LAK on r2SCAN geometries run on a-InGaZnO4 at a low density of 5.53 g/cm³, Ga atom (with a share of the trapped electrons; neighbours O at 1.84, 1.90 and 1.93 Å; nearest metal Zn at 2.34 Å; 1.7 Å from the defect) at an O vacancy (charge 0; the missing O was bonded to 2 Ga and 3 Zn; nearest metals Zn at 1.7 Å, Ga at 1.7 Å, Ga at 2.3 Å, Zn at 2.4 Å and Zn at 2.5 Å) (remark: such values missed their lab check; a learned potential made the glass) finished: ⁷¹Ga quadrupolar coupling constant C_Q = -11.2 MHz, EFG asymmetry parameter η = 0.65